Computed values

Crystal & Symmetry & Functional & Remark & Result \\
\hline
SnNbTiC & P6₃mc & r²SCAN & - & zz component of the Ti electric-field-gradient tensor in its principal axis system 2.01 ×10²¹ V/m²; quadrupole asymmetry parameter for titanium 0.00; Ti quadrupolar coupling constant CQ (absolute value) 12.0 MHz; highest nuclear quadrupole resonance frequency of titanium 2.58 MHz; zz component of the Nb electric-field-gradient tensor in its principal axis system 2.49 ×10²¹ V/m²; quadrupole asymmetry parameter for niobium 0.00 \\
AlPtMn & P6₃/mmc & r²SCAN & - & CIE L* 79; CIE 1976 a* coordinate 0.00; colour coordinate b* 6; chroma C* 6 \\
HgCsTe & Immm & r2SCAN+rVV10 & - & NN Hg–Hg separation 2.73 Å; dNN(Hg–Te) 2.85 Å; dNN(Cs–Hg) 3.85 Å \\
LaAu4GaAl8 & I4/mmm & r²SCAN & - & ε′(633 nm) 0.91; imaginary part of the dielectric function at 633 nm 11 \\
RbCdVCl6 & C2 & r2SCAN+U+rVV10 & - & magnetization M 0.00 μ_B/atom \\
Gd2GeCl2 & P-3m1 & r2SCAN+rVV10 & - & E_f -1.91 eV atom⁻¹ \\
Ba4CaMg5 & P4/mmm & r²SCAN & - & 5d-projected local density of states at the Fermi level per eV per barium atom 1.06; 3d-projected local density of states at the Fermi level per eV per calcium atom 0.72 \\
Rb3K2AtO6 & C2/m & r²SCAN & - & conduction-band effective mass 0.76 m_0 \\
Ir₄NiCa₁₅O₂₄ & P2 & r2SCAN+U & - & calculated Eg (insulating spin channel) 2.17 eV \\
GaPd₂Sr₈ & Cm & r²SCAN & - & E_f -0.26 eV atom⁻¹ \\
TaBaS₃ & P6₃/mmc & r²SCAN & - & imaginary part of the dielectric constant due to interband transitions at 3 eV 7.4; imaginary part of the dielectric constant due to interband transitions at 5 eV 6.9 \\
PtAu3 & P-6m2 & r²SCAN & metallic, and in good metals electrons carry most of the heat & electronic contribution to the thermal conductivity at 300 K (Wiedemann–Franz law) 160 W/(m K); bulk/shear modulus ratio 5.03; longitudinal wave speed cL 3.42 km/s; transverse sound velocity 1.35 km/s; mean sound speed 1.53 km/s; Debye characteristic temperature 178 K; minimum lattice thermal conductivity 0.52 W/(m K) \\
Ca₆Sb₃As & P2₁/c & r2SCAN+rVV10 & - & bulk modulus 36 GPa \\
ZnLiPS₄ & I4̄ & r²SCAN & - & effective hole mass parallel to the ab plane 1.1 m_0; hole effective mass along the c axis 1.4 m_0 \\
MnSrLi₃N₃ & R3̄ & r²SCAN & - & avg. spin mag. moment per Mn (own + induced) 2.24 Bohr magnetons \\
ScMg2Cu & I4/mmm & r²SCAN & - & imaginary part of the dielectric constant due to interband transitions at 0.5 eV 75; imaginary part of the dielectric constant due to interband transitions at 0.75 eV 38; imaginary part of the dielectric constant due to interband transitions at 1 eV 28; imaginary part of the dielectric constant due to interband transitions at 1.25 eV 19; imaginary part of the dielectric constant due to interband transitions at 1.5 eV 17; imaginary part of the dielectric constant due to interband transitions at 2 eV 12 \\